| formula | symmetry | case | theory | remark | result |
|---|---|---|---|---|---|
| HfN<sub>4</sub>Nb<sub>2</sub>Ti | No. 25 | - | PET-MAD-S 1.6 (machine-learned potential) | - | mean atomic volume 10.7 Å^3/atom |
| Ga<sub>2</sub>GeO<sub>7</sub>Si | No. 8 | - | GGA-PBEsol | - | density ρ 4.896 g/cc; mean nearest-neighbor separation 1.733 Å; unit-cell parameter a 6.161 Å; unit-cell edge length b 8.247 Å; cell parameter along the c axis 4.842 Å; lattice angle β of the conventional cell 103.8 deg |
| hexagonal NiTe | - | - | WC | - | density of electronic states g(E) within roughly 0.2 eV on either side of the Fermi level 0.622 states/eV per atom; Fermi-surface average of v<sub>F</sub> 4.841 10⁵ m/s |
| φ-AgIn2 | I4/mcm | +3.6% biaxial strain in the (100) plane, other dimensions held | GGA-PBEsol | doubtful | elastic strain energy 21.96 meV/atom |